Simulation summary

PET-OMAD-S (machine-learned potential) gives PtIr2Ti3 [P4/mmm] ((001) plane strained biaxially by +1.2%) (remark: without LO-TO splitting) a highest phonon wavenumber at q = 0 (without LO–TO splitting) of 293 1/cm.

GGA-PBEsol predicts that GaIn3PAs3 [Amm2] (remark: without LO-TO splitting) has a highest phonon wavenumber at q = 0 (without LO–TO splitting) of 295 1/cm.

MACE-MPA-0 (machine-learned potential) gives CdMnIn2F6 [Fm-3m] (at the lattice parameters of In2MnZnF6) (remark: without LO-TO splitting) a highest phonon wavenumber at q = 0 (without LO–TO splitting) of 511 1/cm.

HISS+SOC predicts that PbCdK2O4 [P2/m] (remark: without LO-TO splitting) has a highest phonon wavenumber at q = 0 (without LO–TO splitting) of 533 1/cm.

GGA-PBEsol predicts that TlNaSeTe [I212121] (remark: without LO-TO splitting) has a highest phonon wavenumber at q = 0 (without LO–TO splitting) of 184 1/cm.

GGA-PBEsol predicts that CuPd2Sc [P4/mmm] (remark: without LO-TO splitting) has a highest phonon wavenumber at q = 0 (without LO–TO splitting) of 237 1/cm.

r2SCAN meta-GGA gives PbPdF6 [R-3] (+2% (0001) biaxial strain, out-of-plane dimension fixed) (remark: without LO-TO splitting) a highest phonon wavenumber at q = 0 (without LO–TO splitting) of 552 1/cm.

MACE-MPA-0 (machine-learned potential) predicts that LiNi4Sb [C2/m] (remark: without LO-TO splitting) has a highest phonon wavenumber at q = 0 (without LO–TO splitting) of 479 1/cm.